1. PbSnSe2 in R-3m: PET-OMat-S (machine-learned potential) cell volume per atom 28.9 Å^3/atom
2. B$_3$InN$_4$ in No. 38: HSE06 calculated min. direct gap 0.856 eV
3. Ga$_4$S$_2$SeTe, 2D slab, biaxial in-plane strain ε = +4%: PBEsol (remark: doubtful) E$_{vac}$ − E$_{CBM}$ 4.78 eV
4. O$_6$Pb$_2$SnZr in No. 123, 16 GPa: r2SCAN average electron effective mass 0.28 mₑ
5. In6AlGaSe8 (indium aluminum gallium selenide) in Amm2: r2SCAN average electron effective mass 0.44 mₑ
6. HgMg2S3 in P63mc: PBE cell volume per atom 24.3 Å^3/atom
7. Pt2Mo-type Ni$_2$V, +2% uniaxial deformation along [100], cell otherwise fixed: SCAN calculated bandgap energy 0.00 eV
8. CdO$_6$Si$_2$Sn in No. 15: optB88-vdW directionally averaged hole effective mass (harmonic mean) 1.323 mₑ
9. TiW in No. 221: SevenNet-l3i5 (machine-learned potential) (remark: without LO-TO splitting) maximum zone-center phonon frequency (no LO-TO splitting) 214 cm⁻¹
10. O$_2$Sn in No. 15: PBE ΔH$_f$ -1.38 eV atom⁻¹ [experiment: O2Sn (tetragonal, P42/mnm): formation enthalpy -580.7 kJ/mol (298 K)]
11. SSeV, 2D slab, biaxial in-plane strain ε = +0.5%: PET-OMat-S (machine-learned potential) strain energy per atom 0.486 meV per atom, mean normal membrane stress (tension positive) 0.505 N/m
12. antiperovskite ClNa$_3$O, +1% (001) biaxial strain: HSE06 calculated bandgap energy 3.70 eV